Relaxed structures from a DFT study of N on O's site near the interface of SiO2 on Si3N4

They can include metastable forms and reference structures, such as a clean host or a free molecule. Learned potentials proposed many of the starting structures, and made any amorphous part.

A periodic cell (H11N82O74Si97, charge +1), relaxed in HSE06:
264
Lattice="11.3 0 0 0 11.3 0 0.0291 0.0511 25.4063" pbc="T T T"
O 6.251 10.199 0.102
Si 6.838 8.691 0.214
Si 3.163 9.73 0.316
O 10.533 10.527 0.331
N 1.785 6.463 0.352
N 10.628 7.761 0.361
Si 9.717 2.169 0.612
N 8.545 5.831 0.805
O 5.052 5.987 0.781
N 4.179 8.396 0.825
O 11.128 2.919 0.917
Si 6.085 4.773 0.915
N 1.631 9.225 0.885
Si 1.202 1.999 1.055
N 8.371 3.04 1.138
N 3.725 11.159 1.089
Si 3.479 3.863 1.347
Si 5.46 10.949 1.255
Si 9.957 6.631 1.498
N 6.244 1.077 1.586
O 2.599 2.545 1.675
N 9.275 0.838 1.787
N 5.117 3.61 1.77
N 6.625 8.054 1.824
N 7.545 5.413 1.89
Si 10.64 11.1 1.879
Si 7.787 1.593 1.969
N 11.188 5.526 2.015
Si 1.518 6.146 1.976
N 0.695 0.869 2.208
N 2.704 4.975 2.345
Si 5.019 8.467 2.381
Si 8.201 3.859 2.627
Si 1.306 9.186 2.591
Si 5.548 2.2 2.711
N 5.2 10.108 2.785
Si 7.468 7.104 2.93
N 10.989 9.762 2.868
Si 3.744 11.055 2.886
N 9.197 7.236 2.977
H 10.272 9.059 3.006
N 1.478 7.54 3.095
N 7.13 2.649 3.285
Si 11.02 4.619 3.464
H 3.548 7.024 3.48
N 2.393 10.182 3.51
N 4.336 1.31 3.622
N 0.9 3.415 3.733
N 9.532 3.841 3.684
N 4.405 7.514 3.679
Si 0.718 1.681 3.825
Si 2.394 4.241 3.861
H 9.718 1.807 4.059
N 10.473 1.259 4.434
N 6.814 7.334 4.533
Si 9.676 6.715 4.58
N 2.428 5.669 4.734
N 11.175 5.985 4.654
Si 1.355 6.915 4.745
N 1.98 1.131 4.883
N 3.44 3.527 5.001
N 8.425 5.53 5.04
Si 3.537 1.865 5.109
Si 1.903 10.707 5.105
H 7.367 2.458 5.182
Si 5.226 7.198 5.151
Si 9.01 3.991 5.407
N 0.336 10.396 5.667
Si 10.287 0.282 5.772
N 8.034 2.694 5.916
Si 7.775 6.803 5.904
N 9.246 7.737 5.884
Si 3.311 4.987 5.971
N 4.875 5.657 6.004
N 1.865 7.694 6.218
N 3.083 10.132 6.233
H 10.83 4.967 6.332
N 8.922 10.653 6.263
H 5.555 10.658 6.416
N 5.076 8.264 6.538
N 10.144 4.277 6.612
N 4.184 1.523 6.676
Si 3.365 8.517 6.802
Si 9.289 9.066 6.914
Si 4.287 11.122 6.97
N 10.733 0.836 7.301
N 2.287 5.165 7.372
Si 5.789 5.253 7.427
N 6.999 6.532 7.374
Si 0.355 10.625 7.378
Si 7.464 2.471 7.529
N 6.062 3.529 7.631
N 7.693 9.148 7.737
Si 7.978 10.885 7.743
Si 1.84 6.787 7.752
Si 6.333 8.119 7.849
N 6.792 0.857 7.899
N 10.759 9.268 7.943
N 1.632 0.199 8.128
Si 4.676 2.537 8.086
N 0.585 3.151 8.231
Si 10.249 3.781 8.213
N 3.183 7.682 8.322
Si 0.532 1.487 8.397
N 8.926 2.697 8.47
Si 1.954 4.052 8.625
N 4.214 10.835 8.691
N 4.908 5.529 8.842
N 3.264 3.077 8.87
N 0.592 6.944 8.937
Si 5.663 0.361 9.23
N 8.88 11.155 9.174
Si 0.243 8.596 9.299
Si 4.309 7.003 9.444
Si 2.589 10.965 9.428
N 5.632 8.129 9.457
Si 9.408 1.453 9.566
N 10.221 4.85 9.553
H 5.268 4.961 9.599
N 5.093 1.851 9.698
N 1.69 9.542 9.853
N 11.089 1.268 9.953
H 9.359 4.853 10.078
N 1.702 4.816 10.153
Si 0.242 5.728 10.193
N 6.474 10.638 10.28
Si 3.562 2.289 10.412
N 2.404 0.989 10.652
Si 8.056 11.176 10.669
Si 5.881 9.13 10.839
N 10.905 8.677 10.884
N 8.442 1.575 10.957
N 3.863 6.481 11.026
H 8.8 7.036 11.02
Si 2.922 5.012 11.344
Si 0.645 0.858 11.364
Si 1.174 9.208 11.457
N 3.661 3.467 11.703
N 11.166 6.245 11.824
Si 9.969 7.532 11.759
O 7.068 8.746 11.91
N 4.485 9.158 11.901
N 8.713 10.765 12.222
Si 3.767 7.63 12.311
N 0.948 10.675 12.259
N 2.04 8.01 12.384
Si 9.081 1.181 12.476
N 10.789 1.598 12.583
O 2.226 5.412 12.767
O 5.585 4.732 12.945
Si 1.151 6.614 12.923
Si 7.451 9.94 12.994
N 6.098 11.06 13.014
Si 4.509 3.528 13.26
N 9.606 8.157 13.308
Si 4.628 10.234 13.302
H 10.183 8.964 13.517
O 3.276 11.107 13.487
O 8.027 1.66 13.637
O 5.387 2.231 13.589
N 4.654 7.054 13.748
Si 1.716 10.746 13.777
Si 6.506 1.148 13.938
Si 6.002 5.958 13.917
O 7.448 6.749 13.887
Si 0.104 1.876 14.136
O 1.115 3.121 14.256
O 0.84 6.889 14.501
Si 8.408 7.937 14.512
O 0.97 0.59 14.594
O 3.564 3.728 14.605
N 7.577 9.443 14.641
O 1.512 9.432 14.661
N 4.863 9.552 14.89
O 10.211 2.052 15.189
Si 4.523 7.927 15.237
O 6.189 5.168 15.329
Si 2.22 3.306 15.443
Si 1.534 8.029 15.445
O 6.409 0.534 15.451
Si 6.299 10.199 15.626
O 3.053 7.641 15.818
O 9.114 7.76 15.95
O 2.415 1.891 16.262
O 5.637 7.413 16.324
O 1.541 4.388 16.498
Si 6.33 5.984 16.714
Si 10.234 1.957 16.793
O 10.513 5.823 16.859
O 0.832 8.252 16.874
O 8.765 1.509 17.222
Si 9.295 6.807 17.238
O 6.177 9.99 17.244
O 0.098 0.967 17.291
O 7.822 6.113 17.336
Si 1.702 0.903 17.385
Si 0.196 4.666 17.408
O 10.555 3.372 17.454
O 1.985 10.582 17.488
O 5.47 5.151 17.757
Si 1.233 9.258 18.092
O 4.691 2.802 18.374
Si 7.977 1.805 18.586
O 7.278 3.265 18.579
Si 5.855 10.778 18.63
O 2.279 1.57 18.746
Si 5.805 3.922 18.731
O 9.64 7.546 18.656
O 11.111 9.709 18.73
O 4.4 0.168 18.77
O 6.851 0.709 18.766
O 0.522 5.035 18.936
Si 3.845 1.648 19.132
O 2.104 8.399 19.19
Si 9.982 8.874 19.534
O 9.025 1.578 19.789
O 8.579 9.627 19.788
O 6.051 9.839 19.948
O 5.742 4.622 20.181
O 3.86 6.59 20.249
Si 0.72 4.965 20.528
Si 2.506 7.474 20.476
O 3.939 2.127 20.673
O 1.826 3.81 20.763
O 1.317 6.436 20.911
Si 7.386 9.858 20.87
O 10.606 8.776 21.045
Si 4.857 5.613 21.094
Si 8.949 1.031 21.304
O 10.653 4.571 21.378
Si 3.143 3.249 21.509
O 7.665 11.333 21.543
O 10.226 0.102 21.652
O 2.845 8.461 21.731
O 3.996 4.551 21.974
O 5.844 6.496 22.009
O 7.308 8.693 22.011
O 8.951 2.437 22.138
Si 10.818 9.981 22.132
O 1.091 10.278 22.397
Si 10.043 3.579 22.543
O 2.679 2.452 22.814
Si 6.833 7.406 22.889
Si 2.149 9.203 22.968
O 11.282 2.692 23.063
O 8.095 6.499 23.416
O 10.1 9.453 23.483
Si 1.432 2.918 23.687
O 9.368 4.369 23.828
O 1.482 4.594 23.784
O 1.233 8.137 23.794
O 3.667 6.57 24.018
O 3.177 9.814 24.078
N 6.091 7.836 24.379
Si 8.242 5.311 24.52
Si 2.553 5.507 24.59
H 9.674 1.686 24.665
O 1.562 1.856 24.909
O 6.795 4.613 24.859
Si 4.691 7.221 25.121
Si 9.933 9.25 25.062
O 3.421 4.276 25.206
Si 1.022 7.953 25.375
O 8.408 8.968 25.364

A periodic cell (H11N82O74Si97, net moment 1 μB), relaxed in HSE06:
264
Lattice="11.3 0 0 0 11.3 0 0.0291 0.0511 25.4063" pbc="T T T"
O 6.26 10.13 0.13
Si 6.888 8.63 0.243
N 8.881 6.07 0.346
Si 3.216 9.715 0.313
O 10.55 10.598 0.313
N 1.783 6.464 0.355
N 10.7 7.864 0.425
Si 9.649 2.257 0.686
O 5.03 5.922 0.794
N 4.195 8.358 0.822
N 1.675 9.249 0.883
O 11.094 2.957 0.951
Si 1.166 2.035 1.064
Si 6.153 4.788 1.064
N 3.768 11.139 1.093
N 8.315 3.096 1.287
Si 3.495 3.842 1.335
Si 5.502 10.911 1.282
Si 9.998 6.645 1.471
N 6.273 1.036 1.617
O 2.57 2.552 1.68
N 5.106 3.524 1.737
N 9.274 0.869 1.81
N 6.642 7.982 1.836
Si 10.638 11.135 1.876
N 11.202 5.523 2.034
Si 1.525 6.135 1.98
Si 7.785 1.595 2.064
N 0.69 0.892 2.216
N 2.722 4.97 2.343
N 7.175 5.296 2.386
Si 5.043 8.423 2.378
Si 1.307 9.192 2.58
Si 5.53 2.157 2.724
Si 8.061 3.889 2.797
N 10.989 9.779 2.848
N 5.205 10.063 2.804
Si 3.755 11.022 2.886
Si 7.414 6.942 2.955
N 9.165 7.143 2.956
H 10.269 9.076 2.974
N 1.474 7.545 3.09
N 7.091 2.548 3.404
Si 10.988 4.622 3.479
H 3.622 6.902 3.467
N 2.385 10.183 3.515
N 4.313 1.27 3.632
N 0.883 3.424 3.747
N 9.5 3.846 3.75
N 4.411 7.488 3.687
Si 0.713 1.693 3.83
Si 2.387 4.239 3.851
H 9.735 1.874 4.103
N 10.468 1.274 4.444
Si 9.662 6.714 4.574
N 6.824 7.367 4.583
N 2.42 5.666 4.733
N 11.167 5.993 4.672
Si 1.347 6.916 4.734
N 1.964 1.138 4.903
N 3.434 3.522 4.997
Si 3.528 1.859 5.105
N 8.437 5.547 5.128
Si 1.893 10.713 5.101
H 7.416 2.451 5.203
Si 5.241 7.201 5.16
Si 9.028 4.011 5.464
N 0.326 10.406 5.673
Si 10.282 0.301 5.778
Si 7.778 6.839 5.931
N 9.258 7.766 5.879
N 8.06 2.7 5.961
Si 3.309 4.984 5.963
N 4.867 5.66 6.023
N 1.86 7.693 6.218
N 3.07 10.137 6.242
N 8.919 10.674 6.276
H 10.855 4.98 6.367
H 5.551 10.662 6.426
N 5.062 8.27 6.553
N 4.179 1.528 6.682
N 10.178 4.284 6.655
Si 3.355 8.518 6.8
Si 9.288 9.081 6.909
Si 4.279 11.126 6.971
N 10.73 0.846 7.314
N 2.281 5.164 7.373
Si 5.789 5.267 7.436
N 6.994 6.551 7.404
Si 0.352 10.634 7.379
Si 7.466 2.484 7.552
N 6.063 3.539 7.651
Si 1.833 6.787 7.744
N 7.685 9.161 7.742
Si 7.973 10.894 7.745
N 6.791 0.867 7.916
Si 6.321 8.133 7.851
N 10.757 9.282 7.954
N 1.63 0.203 8.139
Si 4.677 2.541 8.085
Si 10.254 3.786 8.248
N 0.588 3.151 8.277
N 3.168 7.686 8.327
Si 0.531 1.488 8.409
N 8.926 2.71 8.506
Si 1.958 4.059 8.631
N 4.212 10.84 8.698
N 3.267 3.082 8.877
N 4.901 5.535 8.853
N 0.587 6.948 8.941
Si 5.659 0.367 9.233
N 8.873 11.159 9.182
Si 0.242 8.601 9.299
Si 4.299 7.011 9.441
Si 2.591 10.967 9.43
N 5.616 8.143 9.463
Si 9.407 1.453 9.579
N 10.223 4.854 9.588
H 5.272 4.977 9.612
N 5.092 1.854 9.706
N 1.692 9.545 9.862
N 11.086 1.257 9.966
H 9.37 4.844 10.125
N 1.71 4.829 10.161
Si 0.248 5.738 10.201
N 6.465 10.646 10.293
Si 3.562 2.293 10.411
N 2.406 0.992 10.662
Si 8.05 11.176 10.672
Si 5.869 9.136 10.839
N 10.908 8.679 10.889
N 8.44 1.572 10.974
N 3.864 6.49 11.032
H 8.802 7.038 11.034
Si 2.928 5.02 11.347
Si 0.651 0.853 11.365
Si 1.176 9.208 11.461
N 3.67 3.474 11.705
N 11.171 6.25 11.836
Si 9.976 7.536 11.765
O 7.051 8.742 11.915
N 4.474 9.169 11.907
N 8.708 10.754 12.224
Si 3.767 7.635 12.312
N 0.952 10.673 12.269
N 2.041 8.013 12.394
Si 9.085 1.166 12.483
N 10.789 1.587 12.587
O 2.235 5.416 12.775
O 5.605 4.739 12.928
Si 1.156 6.615 12.929
Si 7.441 9.936 12.992
N 6.093 11.06 13.023
Si 4.53 3.533 13.246
N 9.612 8.164 13.314
Si 4.617 10.24 13.305
H 10.179 8.98 13.513
O 3.271 11.123 13.507
O 5.415 2.241 13.58
O 8.044 1.636 13.662
N 4.659 7.053 13.746
Si 1.711 10.746 13.788
Si 6.513 1.144 13.944
Si 6.011 5.963 13.906
O 7.457 6.753 13.885
Si 0.119 1.88 14.125
O 1.184 3.083 14.187
O 0.843 6.888 14.507
Si 8.412 7.942 14.513
O 0.935 0.569 14.612
O 3.599 3.731 14.603
N 7.572 9.443 14.64
O 1.527 9.428 14.67
N 4.853 9.546 14.888
O 10.254 2.155 15.186
Si 4.524 7.919 15.236
O 6.2 5.162 15.313
Si 2.244 3.293 15.408
Si 1.539 8.025 15.45
O 6.397 0.532 15.457
Si 6.289 10.194 15.618
O 3.056 7.63 15.823
O 9.113 7.766 15.954
O 2.42 1.882 16.241
O 5.641 7.401 16.319
O 1.533 4.373 16.438
Si 6.338 5.971 16.702
Si 10.242 1.995 16.786
O 10.511 5.806 16.819
O 0.827 8.249 16.872
O 8.751 1.563 17.155
Si 9.303 6.793 17.227
O 6.157 9.969 17.23
O 0.087 0.975 17.267
O 7.83 6.098 17.321
Si 1.692 0.906 17.369
Si 0.216 4.673 17.381
O 10.581 3.377 17.507
O 1.963 10.585 17.483
O 5.482 5.13 17.739
Si 1.21 9.263 18.091
O 4.692 2.805 18.384
Si 7.98 1.793 18.544
O 7.284 3.255 18.605
O 9.66 7.511 18.648
Si 5.839 10.778 18.604
O 4.387 0.174 18.745
O 6.844 0.704 18.695
O 2.271 1.58 18.726
Si 5.812 3.921 18.74
O 11.081 9.703 18.718
O 0.602 5.088 18.877
Si 3.834 1.65 19.128
O 2.079 8.415 19.192
Si 9.974 8.845 19.535
O 9.061 1.49 19.697
O 8.556 9.57 19.769
O 6.033 9.847 19.92
O 5.744 4.649 20.173
O 3.803 6.555 20.172
Si 0.735 4.965 20.478
Si 2.485 7.47 20.464
O 3.923 2.109 20.672
O 1.838 3.809 20.714
Si 7.365 9.847 20.846
O 1.293 6.439 20.906
O 10.606 8.744 21.038
Si 4.813 5.628 21.059
Si 8.978 0.982 21.229
O 10.651 4.534 21.258
Si 3.13 3.244 21.502
O 7.671 11.326 21.482
O 10.245 0.054 21.599
O 2.867 8.435 21.719
O 3.985 4.549 21.945
O 8.972 2.396 22.019
O 5.716 6.594 21.957
O 7.252 8.724 22.004
Si 10.843 9.95 22.126
Si 10.043 3.55 22.435
O 1.121 10.248 22.363
O 2.66 2.466 22.811
Si 6.777 7.411 22.848
O 11.288 2.697 22.991
Si 2.184 9.189 22.965
O 8.028 6.43 23.166
O 10.141 9.455 23.49
Si 1.408 2.948 23.677
O 9.318 4.334 23.652
O 1.464 4.623 23.753
O 1.267 8.134 23.796
O 3.681 6.551 24.029
O 3.212 9.808 24.067
Si 8.284 5.358 24.368
N 6.134 7.776 24.396
Si 2.545 5.506 24.593
H 9.562 1.835 24.717
O 1.505 1.9 24.909
O 6.909 4.704 24.987
Si 4.724 7.166 25.144
Si 9.968 9.294 25.082
O 3.366 4.245 25.195
Si 1.067 7.979 25.385
O 8.438 9.009 25.359

A periodic cell (H11N82O74Si97, charge -1), relaxed in HSE06:
264
Lattice="11.3 0 0 0 11.3 0 0.0291 0.0511 25.4063" pbc="T T T"
O 6.276 10.107 0.144
Si 6.917 8.604 0.245
Si 3.241 9.719 0.313
O 10.554 10.627 0.31
N 8.859 5.98 0.389
N 1.796 6.483 0.359
N 10.742 7.919 0.477
Si 9.624 2.272 0.692
O 5.015 5.914 0.808
N 4.203 8.354 0.82
N 1.703 9.277 0.884
O 11.075 2.962 0.955
Si 1.151 2.052 1.074
Si 6.157 4.778 1.059
N 3.792 11.141 1.094
N 8.282 3.084 1.302
Si 3.493 3.847 1.342
Si 5.522 10.894 1.293
Si 9.959 6.605 1.374
N 6.281 1.018 1.635
O 2.553 2.566 1.696
N 5.095 3.5 1.727
N 9.277 0.876 1.828
N 6.647 7.968 1.837
Si 10.64 11.145 1.875
N 11.211 5.528 2.022
Si 1.516 6.143 1.978
Si 7.785 1.589 2.09
N 0.687 0.905 2.227
N 2.726 4.983 2.349
Si 5.052 8.41 2.373
N 7.067 5.263 2.476
Si 1.308 9.201 2.572
Si 5.528 2.152 2.722
Si 8.03 3.899 2.799
N 5.206 10.048 2.814
Si 7.424 6.907 2.936
N 9.166 7.126 2.942
H 10.284 9.062 2.911
N 10.991 9.79 2.853
Si 3.764 11.017 2.884
N 1.483 7.558 3.09
N 7.083 2.534 3.426
Si 10.977 4.636 3.452
H 3.639 6.877 3.458
N 2.385 10.193 3.517
N 4.31 1.263 3.638
N 9.489 3.854 3.739
N 4.409 7.485 3.688
Si 0.71 1.708 3.832
N 0.873 3.437 3.754
Si 2.378 4.248 3.848
H 9.73 1.874 4.093
N 10.468 1.293 4.458
Si 9.659 6.724 4.548
N 6.832 7.368 4.583
N 2.414 5.67 4.741
N 11.164 6.001 4.672
Si 1.341 6.922 4.722
N 1.958 1.148 4.914
N 3.428 3.526 4.997
Si 3.525 1.863 5.098
Si 5.251 7.2 5.148
Si 1.892 10.723 5.093
H 7.422 2.457 5.193
N 8.45 5.55 5.15
Si 9.036 4.012 5.45
N 0.326 10.416 5.678
Si 10.283 0.312 5.779
Si 7.783 6.845 5.926
N 9.262 7.774 5.876
N 8.063 2.704 5.96
Si 3.31 4.987 5.958
N 4.867 5.664 6.028
N 1.86 7.698 6.217
N 3.067 10.144 6.245
H 10.876 4.957 6.336
N 8.921 10.684 6.28
H 5.551 10.667 6.433
N 10.202 4.261 6.636
N 5.062 8.272 6.551
N 4.178 1.534 6.686
Si 3.356 8.521 6.79
Si 9.287 9.084 6.899
Si 4.276 11.132 6.969
N 10.729 0.85 7.324
N 2.286 5.168 7.378
Si 5.793 5.275 7.432
N 6.998 6.558 7.407
Si 0.353 10.639 7.379
Si 7.47 2.492 7.545
N 6.066 3.545 7.657
Si 1.837 6.793 7.737
N 7.685 9.169 7.746
Si 7.976 10.898 7.744
Si 6.321 8.137 7.842
N 6.794 0.873 7.92
N 10.757 9.29 7.959
N 1.63 0.206 8.146
Si 4.68 2.546 8.082
Si 10.261 3.789 8.233
N 0.594 3.152 8.289
N 3.17 7.692 8.327
Si 0.533 1.491 8.412
N 8.928 2.719 8.509
Si 1.964 4.064 8.63
N 4.214 10.847 8.701
N 3.272 3.088 8.883
N 4.907 5.541 8.855
N 0.594 6.955 8.944
Si 5.662 0.373 9.232
N 8.873 11.165 9.187
Si 0.245 8.606 9.296
Si 4.301 7.016 9.435
Si 2.596 10.97 9.43
N 5.617 8.149 9.462
Si 9.409 1.459 9.576
N 10.228 4.861 9.576
H 5.284 4.986 9.613
N 5.096 1.859 9.71
N 1.697 9.549 9.867
N 11.088 1.26 9.972
H 9.368 4.859 10.102
N 1.712 4.831 10.165
Si 0.251 5.742 10.194
N 6.464 10.654 10.3
Si 3.566 2.296 10.411
N 2.409 0.994 10.669
Si 8.05 11.184 10.672
Si 5.871 9.14 10.835
N 10.911 8.683 10.891
N 8.444 1.579 10.977
N 3.867 6.493 11.031
H 8.804 7.042 11.036
Si 2.931 5.023 11.345
Si 0.655 0.856 11.365
Si 1.179 9.211 11.46
N 3.67 3.476 11.71
N 11.172 6.252 11.835
Si 9.98 7.539 11.763
O 7.051 8.745 11.917
N 4.478 9.17 11.911
N 8.707 10.759 12.227
Si 3.769 7.636 12.31
N 0.954 10.675 12.272
N 2.044 8.015 12.397
Si 9.086 1.169 12.484
N 10.79 1.588 12.592
O 2.239 5.419 12.776
O 5.607 4.737 12.931
Si 1.158 6.617 12.926
Si 7.442 9.938 12.993
N 6.093 11.061 13.029
Si 4.528 3.534 13.249
N 9.614 8.166 13.315
Si 4.62 10.237 13.309
H 10.18 8.984 13.512
O 3.274 11.12 13.515
O 5.413 2.242 13.589
O 8.043 1.638 13.665
N 4.663 7.052 13.747
Si 1.712 10.745 13.79
Si 6.513 1.144 13.949
Si 6.015 5.963 13.907
O 7.461 6.754 13.883
Si 0.119 1.879 14.13
O 1.181 3.085 14.199
O 0.843 6.887 14.505
Si 8.415 7.943 14.514
O 0.939 0.569 14.616
O 3.598 3.731 14.609
N 7.574 9.443 14.643
O 1.526 9.428 14.672
N 4.857 9.543 14.891
O 10.253 2.146 15.191
Si 4.526 7.915 15.238
O 6.21 5.161 15.311
Si 2.244 3.292 15.418
O 6.398 0.53 15.461
Si 1.539 8.023 15.45
Si 6.29 10.192 15.625
O 3.057 7.628 15.821
O 9.114 7.761 15.955
O 2.421 1.879 16.246
O 5.639 7.391 16.322
O 1.535 4.371 16.451
Si 6.341 5.963 16.705
Si 10.241 1.989 16.791
O 10.511 5.799 16.816
O 0.828 8.244 16.872
O 8.748 1.56 17.155
Si 9.308 6.79 17.231
O 6.154 9.965 17.234
O 0.089 0.971 17.269
O 7.833 6.096 17.323
Si 1.694 0.9 17.375
Si 0.215 4.67 17.393
O 10.58 3.373 17.507
O 1.963 10.578 17.483
O 5.487 5.11 17.731
Si 1.21 9.255 18.097
O 4.697 2.792 18.393
Si 7.982 1.783 18.552
O 7.287 3.246 18.614
O 9.672 7.503 18.648
Si 5.842 10.768 18.618
O 6.84 0.7 18.69
O 2.274 1.571 18.729
O 11.08 9.696 18.717
O 4.388 0.163 18.762
Si 5.814 3.912 18.75
O 0.587 5.086 18.889
Si 3.836 1.642 19.143
O 2.078 8.406 19.192
Si 9.981 8.835 19.547
O 9.068 1.464 19.69
O 8.558 9.549 19.767
O 6.043 9.835 19.927
O 5.742 4.652 20.172
O 3.79 6.539 20.161
Si 0.721 4.96 20.497
Si 2.482 7.461 20.472
O 3.915 2.105 20.682
O 1.837 3.808 20.709
O 1.285 6.437 20.91
Si 7.376 9.821 20.861
O 10.62 8.736 21.042
Si 4.809 5.631 21.064
Si 8.992 0.965 21.232
O 10.641 4.528 21.268
Si 3.121 3.245 21.512
O 7.685 11.306 21.48
O 10.262 11.337 21.584
O 2.876 8.428 21.718
O 3.984 4.545 21.942
O 5.696 6.618 21.941
O 8.981 2.377 22.007
O 7.268 8.695 22.007
Si 10.863 9.942 22.137
O 1.143 10.244 22.349
Si 10.021 3.551 22.464
O 2.647 2.469 22.817
Si 6.79 7.373 22.86
O 11.286 2.703 22.995
Si 2.203 9.189 22.972
O 7.999 6.367 23.16
O 10.167 9.463 23.501
Si 1.399 2.965 23.689
O 9.278 4.297 23.665
O 1.465 4.64 23.742
O 1.287 8.145 23.805
O 3.689 6.546 24.027
O 3.236 9.818 24.061
N 6.14 7.768 24.397
Si 8.29 5.359 24.453
Si 2.543 5.518 24.6
H 9.541 1.833 24.73
O 1.501 1.919 24.92
O 6.847 4.668 24.966
Si 9.994 9.293 25.102
O 3.341 4.242 25.201
Si 4.735 7.153 25.15
O 8.456 9.019 25.347
Si 1.076 8.002 25.402
